{"compound": "bare, unpassivated (110) RuAl", "system": "surface Al atom (bonded to 6 Ru and 2 Al, and to F of the adsorbate; 0.2 Å above the adsorbate-free surface's top heavy atom; one of 2 alike) beside intact adsorbed SiF4, 1.00 nm⁻² coverage", "method": "PBEsol ΔSCF on r2SCAN+rVV10 geometries", "remark": "its lab check passed, but had no case like this; partly dissociated, with a bond stretched by over 18%; at best metastable, as a reacted form is lower", "Al 2p3/2 core-level shift with respect to the substrate line [eV]": 0.73}
{"compound": "bare α-Al2O3(0001)", "system": "Al atom (bonded to 3 C, and to O and Al of the surface) of intact adsorbed AlEt3, coverage 0.73 per nm²", "method": "PBEsol ΔSCF on r2SCAN+rVV10 geometries", "remark": "its lab check passed, but had no case like this; at best metastable, as a reacted form is lower", "Al 2p3/2 core-level shift with respect to the substrate line [eV]": -0.24}
{"compound": "bare, unpassivated (110) NiAl", "system": "surface Al atom (bonded to 6 Ni and 2 Al, and to N of the adsorbate; 0.2 Å above the adsorbate-free surface's top heavy atom) beside intact adsorbed pyridine, 1.08 nm⁻² coverage", "method": "PBEsol ΔSCF on r2SCAN+rVV10 geometries", "remark": "its lab check passed, but had no case like this", "Al 2p3/2 core-level shift with respect to the substrate line [eV]": 0.31}
{"compound": "bare, unpassivated (10-10) AlN", "system": "surface Al atom (bonded to 3 N, and to C of the adsorbate; 0.1 Å above the adsorbate-free surface's top heavy atom) beside reacted AlMe3 (split into C2H6Al (on Al and N) and CH3 (on Al)), 1.08 nm⁻² coverage", "method": "r2SCAN ΔSCF on r2SCAN+rVV10 geometries", "remark": "its lab check passed, but had no case like this; other products may be lower", "Al 2p3/2 core-level shift with respect to the substrate line [eV]": -0.08, "initial-state component of the Al 2p3/2 binding energy shift with respect to the substrate line [eV]": -0.21, "ΔBE_final(Al 2p3/2) vs. substrate peak [eV]": 0.13}
{"compound": "Si(100)-(2×1):H with H–Si–Si–H dimers", "system": "Al atom (in C2H6Al; bonded to 2 C, and to Si of the surface) of the adsorbed product of the step Si-H* + AlMe3 → Si-AlMe2* + CH4, 0.85 nm⁻² coverage", "method": "PBEsol ΔSCF on r2SCAN+rVV10 geometries", "remark": "not checked against measurements; the product may have lower forms", "Al 2p3/2 binding energy shift relative to Al bonded to 3 C in gas-phase trimethylaluminum [eV]": -1.32}
{"compound": "α-cristobalite SiO2(101) surface with 4.9 single silanol groups per nm²", "system": "Al atom (in C4H10AlO; bonded to O and C, and to 2 O of the surface) of the adsorbed product of the step O-H* + AlMe2(OiPr) → O-AlMe(OiPr)* + CH4, 0.61 nm⁻² coverage", "method": "r2SCAN ΔSCF on r2SCAN+rVV10 geometries", "remark": "not checked against measurements; the product may have lower forms", "Al 2p3/2 XPS chemical shift with respect to Al bound to O and 2 C in gas-phase dimethylaluminium isopropoxide [eV]": 0.00, "initial-state part of the Al 2p3/2 shift (relative to Al bonded to O and 2 C in gaseous AlMe2(OiPr)) [eV]": 0.58, "final-state (screening) part of the Al 2p3/2 shift (relative to Al bonded to O and 2 C in gaseous AlMe2(OiPr)) [eV]": -0.58}